Simulation summary

Compound  System  Functional  Remark  Result
InN (space group P63mc) doped with 2.0×10²¹ cm⁻³ S (6.25% of the N sublattice)  neutral dopants on a regular lattice, r2SCAN cell of the dopant-free crystal, SOC off  LAK on r²SCAN geometries  not checked against measurements  Fermi energy EF above the conduction-band minimum (CBM) 1.964 eV
wurtzite CdSe (P63mc) with I on 2.78% of the Se sites (4.9×10²⁰ cm⁻³)  periodic array of neutral dopants, at the undoped r2SCAN+rVV10 lattice, no spin-orbit coupling  HSE06 on r²SCAN geometries  not checked against measurements  Fermi energy above the conduction band edge for jellium doping of the pure host to the same electron density 1.124 eV
orthorhombic MgZnO2 (Pmc2₁) doped with Mo at 3.12% of the Mg sites, i.e. 6.6×10²⁰ Mo per cm³  ordered alloy, periodic array of neutral dopants, at the undoped r2SCAN lattice, site symmetry 1, no spin-orbit coupling  DFT (r2SCAN)  not checked against measurements; another form is close in energy, and other methods may prefer it  Fermi energy above the conduction band edge for jellium doping of the pure host to the same electron density 0.754 eV
P4̅m2 InAlP2 with Se at 1.4×10²¹ cm⁻³ on 6.25% of P sites  ordered alloy phase, periodic dopants in the neutral charge state, undoped r2SCAN lattice vectors, spin-orbit effects omitted  DFT (r2SCAN)  not checked against measurements; the sampled k-points may miss some valleys  Fermi energy above the conduction band edge for jellium doping of the pure host to the same electron density 0.383 eV
antimony-doped cubic SrTiO3 (space group Pm-3m), 3.7% Ti-site substitution, 6.2×10²⁰ cm⁻³  neutral dopants on a regular lattice, r2SCAN cell of the dopant-free crystal, SOC off  DFT (r2SCAN)  not checked against measurements; forms that distort the whole host were lower  Fermi energy above the conduction band edge for jellium doping of the pure host to the same electron density 0.112 eV
orthorhombic MgZnO2 (Pmc2₁) doped with Zr at 3.12% of the Mg sites, i.e. 6.6×10²⁰ Zr per cm³  ordered alloy phase, periodic dopants in the neutral charge state, undoped r2SCAN lattice vectors, spin-orbit effects omitted  DFT (r2SCAN)  not checked against measurements  Fermi energy EF above the conduction-band minimum (CBM) 1.090 eV
crystalline InGaZnO4 (R3m) at a substitutional P doping level of 1.4×10²¹/cm³ (Zn-site fraction 11.1%)  periodically doped crystal, Ga and Zn segregated by layer, neutral dopants in a Cs configuration, cell held at the pristine r2SCAN size and shape, no spin-orbit interaction  HSE06 on r²SCAN geometries  not checked against measurements; the host is distorted throughout the cell; another form is close in energy, and other methods may prefer it  Fermi energy EF above the conduction-band minimum (CBM) 1.102 eV